Computed values

Crystal & Symmetry & System & Method & Remark & Ionization energy [eV] \\
\hline
rhombohedral CaHgBr₂ & R-3m & (11-20) surface, 10.4 Å film & HSE12s+SOC & doubtful: the result may owe much to the strain of another method's geometry & 5.12 \\
orthorhombic CoPS (cobalt phosphosulphide) & Pmn2₁ & (1 0 0) surface, 13.4 Å film & DFT-HSE06 & - & 5.26 \\
orthorhombic CdHg₄SSe₄ & Imm2 & (0 1 0) surface, 8.6 Å film & DFT-HSE06 & - & 5.93 \\
MgCdZn2Te4 & P3m1 & (11-20) surface, 8.8 Å film & vdW-DF2 & - & 5.77 \\
monoclinic K₂HgCl₄ & C2/m & (0 1 0) surface, 10.4 Å film & DFT-PBEsol & - & 7.07 \\
tetragonal MgHg₄Se₅ & I-4m2 & (1 0 0) surface, 4.3 Å film & N12-SX & - & 5.73 \\
triclinic Ba₂PN₃ & P-1 & (0 0 1) surface, 6.3 Å film & HISS+SOC & - & 1.89 \\
orthorhombic CsAu₂P & Cmcm & (1 1 0) surface, 8.7 Å film & GAM & - & 3.44 \\
tetragonal Rb₂NaMnF₆ & I4/mmm & (1 0 0) surface, 8.8 Å film & DFT-PBEsol & - & 4.78 \\
rhombohedral KCaBr₃ (potassium calcium bromide) & R-3 & (11-20) surface, 7.6 Å film & DFT-PBEsol & - & 6.74 \\
cubic HgF₂ (mercury difluoride) & Fm-3m & (1 1 0) surface, 3.9 Å film & DFT-PBEsol & - & 7.62 \\
orthorhombic BaCu₂P₄ & Fddd & (0 1 0) surface, 5.0 Å film & DFT-PBEsol & - & 3.43 \\
YInI6 & - & sheet & WC & - & 6.32 \\
K3LaF6 & C2/m & (010) surface, 13.3 Å film & DFT-r2SCAN & - & 7.55 \\
KBH4 & P42/nmc & (001) surface, 6.5 Å film & TASK & - & 7.13 \\
tetragonal BaMgPF & P4/nmm & (1 0 0) surface, 8.6 Å film & DFT-PBEsol & - & 3.77 \\
rhombohedral Sn₂Ge₃SeTe₄ & R3m & (11-20) surface, 6.5 Å film & r2SCAN+rVV10 & doubtful: the cell's symmetry or starting geometry may have kept it from a lower structure & 4.98 \\
triclinic W₂RuSe₄ & P-1 & (1 0 0) surface, 13.1 Å film & DFT-PBEsol & - & 4.78 \\
TiSn4S5Se5 & - & sheet & DFT-HSE06 & - & 6.47 \\
HfNAt & Pmmn & sheet, 2 layers & r2SCAN+rVV10 & - & 5.22 \\
trigonal LiTl₂GaF₆ & P-3m1 & (11-20) surface, 5.9 Å film & DFT-HSE06 & - & 7.96 \\
cubic PdTl₂F₆ & Fm-3m & (1 1 0) surface, 9.0 Å film & HSE03 & - & 8.33 \\
orthorhombic KTlCdSnTe₄ & I222 & (0 1 0) surface, 16.8 Å film & DFT-HSE06 & - & 6.03 \\
BaAl2Ti2O8 & P-3 & (10-11) surface, 12.3 Å film & DFT-HSE06 & - & 7.51 \\
trigonal Cd₃ZnS₂Te₂ & P3m1 & (11-20) surface, 8.5 Å film & N12-SX & - & 5.90 \\
orthorhombic Bi₂SSe₂ & Pnma & (0 0 1) surface, 17.3 Å film & DFT-HSE06 & - & 5.70 \\
orthorhombic Al₂NP & Pmc2₁ & (1 1 0) surface, 9.0 Å film & HISS & - & 6.08 \\
tetragonal Cd₄MnS₄Se & I-4 & (1 0 0) surface, 4.6 Å film & DFT-PBEsol & - & 5.31 \\
GaAlN2 & Pna21 & (010) surface, 9.4 Å film & DFT-PBEsol & - & 5.90 \\
WTe2 & P-6m2 & sheet, 1 layer & DFT-r2SCAN & - & 4.84 \\
monoclinic MgCd₂Cl₆ & C2/m & 2D form, 1 layer & r2SCAN+D3(BJ) & - & 8.32 \\
orthorhombic CdSiN₂ & Pna2₁ & (0 1 0) surface, 10.0 Å film & HISS & - & 6.60 \\